| formula | symmetry | system | method | remark | ΔE_rxn per atom removed (overall reaction) [eV] |
|---|---|---|---|---|---|
| Cl-terminated m-HfO2(-111) (9.2 Cl nm⁻²) | - | reaction Hf* + 4 Cl* + 2 THF(g) → Hf vacancy + HfCl4(THF)2(g) at a top Hf atom (originally bonded to 4 O and 3 Cl), 1.31 nm^2 surface supercell | ωB97M-V//r²SCAN+rVV10 | not checked against measurements; includes the strain of a crowded layer; may include a rearrangement of the surface | -0.28 |
| bulk solid phase of NiCl2 | R-3m | etch reaction NiCl2(s) + 2 CH3OH(g) → Ni(OCH3)2(g) + 2 HCl(g) | r²SCAN+rVV10 | - | 4.02 |